DFT results

[r2SCAN meta-GGA] amorphous InGaZnO4 (cooled at 3 K/ps), Ga atom (bonded to 5 O at 1.84 to 2.18 Å), defect-free, quenched sample 3 (remark: such values missed their lab check; a learned potential made the glass): quadrupole coupling C_Q of ⁷¹Ga = 12.1 MHz, field-gradient asymmetry η = 0.07